Cr-doped Σ7 (321)[$\bar{1}$11] symmetric tilt grain boundary in bcc Mo, 0.93 nm² per solute atom | RPBE (remark: the same calculation in r2SCAN missed its lab check) | segregation energy from a substitutional site in bulk Mo (negative if bound) (most stable site): -0.49 eV